Task: estimate the PBEsol result for ScAu2 (I4/mmm).
Answer: C13 101.9 GPa, C33 257.2 GPa, C44 64.09 GPa, unscreened plasma energy averaged over polarisation directions 4.540 eV, in-plane Drude plasma frequency 4.747 eV and c-axis Drude plasma frequency 4.094 eV

Q: What does PBEsol give for wurtzite AlN (P63mc) (at 4.5 GPa)?
A: The C13 is 124.8 GPa, the C33 is 370.4 GPa, the C44 is 112.0 GPa, the ν_H is 0.269, the polycrystalline longitudinal sound velocity is 10.68 km/s and the transverse wave speed c_T in a polycrystalline solid is 6.002 km/s.
When AlN (P63mc) at ambient pressure is measured, the C13 is 100 GPa, the C33 is 390 GPa, the Poisson's ratio is 0.237 (ceramic, sintered, 4-6 um grains, 1-2% voids) and the longitudinal speed of sound is 10.4 km/s. When AlN (hexagonal, P63mc) at ambient pressure is measured, the C44 is 118 GPa (single crystal, 298 K). When AlN (wurtzite, P63mc) at ambient pressure is measured, the transverse speed of sound is 6333 m/s.

Q: What does PBEsol give for MgZnSe2 (P63mc)?
A: The C13 is 35.96 GPa, the C33 is 98.78 GPa, the C44 is 15.85 GPa, the ν_H is 0.339, the polycrystalline longitudinal sound velocity is 4.393 km/s and the transverse wave speed c_T in a polycrystalline solid is 2.168 km/s.

Task: estimate the PBEsol result for Mo2AsB (P-6m2).
Answer: C13 179.1 GPa, C33 505.5 GPa, C44 192.2 GPa, unscreened plasma energy averaged over polarisation directions 4.151 eV, in-plane Drude plasma frequency 3.820 eV and c-axis Drude plasma frequency 4.744 eV

Task: estimate the PBEsol result for AlH3 (R-3c) (at 15 GPa).
Answer: C13 61.11 GPa, C33 198.6 GPa, C44 85.26 GPa, ν_H 0.206, polycrystalline longitudinal sound velocity 10.06 km/s and transverse wave speed c_T in a polycrystalline solid 6.124 km/s

Task: estimate the PBEsol result for hcp Hf (at 1.5 GPa).
Answer: C13 78.23 GPa, C33 213.5 GPa, C44 51.20 GPa, ν_H 0.297, polycrystalline longitudinal sound velocity 3.743 km/s and transverse wave speed c_T in a polycrystalline solid 2.013 km/s
In experiments on Hf (P63/mmc) at ambient pressure, the C33 is 196.9 GPa (single crystal, 298 K) and the longitudinal speed of sound is 3840 m/s, or 3.84 km/s (polycrystal). In experiments on Hf (hcp, P63/mmc) at ambient pressure, the C13 is 66.1 GPa (single crystal, 298 K, contains 4.1 mass% Zr), the C44 is 55.7 GPa (298 K), the Poisson's ratio is 0.289 and the transverse speed of sound is 2000 m/s.

Q: What does PBEsol give for AgAl3 (I4/mmm)?
A: The C13 is 54.33 GPa, the C33 is 164.7 GPa, the C44 is 15.68 GPa, the unscreened plasma energy averaged over polarisation directions is 10.14 eV, the in-plane Drude plasma frequency is 10.32 eV and the c-axis Drude plasma frequency is 9.769 eV.

Task: estimate the PBEsol result for wurtzite AlAs.
Answer: C13 36.38 GPa, C33 147.4 GPa, C44 31.12 GPa, ν_H 0.275, H_V (empirical estimate) 5.768 GPa and polycrystalline longitudinal sound velocity 5.775 km/s
Measurements on AlAs (F-43m) find a longitudinal speed of sound of 5.7 km/s (approximate, derived from GaAs/AlAs superlattice line frequencies with elastic model, along growth axis, Raman folded acoustic phonons). Measurements on AlAs (zincblende, F-43m) find a Poisson's ratio of 0.3 and a hardness of 505 kgf/mm².